DFT results

| Crystal | Space group | Method | Result |
|---|---|---|---|
| orthorhombic HfSi2N4 | Imma, No. 74 | PET-MAD-S 1.6+D3(BJ) (machine-learned potential) | enthalpy of formation -1.17 eV atom⁻¹ |
| AgAlTe2 | I-42d | DFT (PBEsol) | isotropic shear modulus μ (Hill approximation) 17.82 GPa; isotropic Young's modulus in the Voigt–Reuss–Hill (VRH) scheme 47.85 GPa; elastic stiffness coefficient c11 66.82 GPa; elastic stiffness coefficient c12 42.72 GPa; elastic stiffness coefficient c13 43.42 GPa |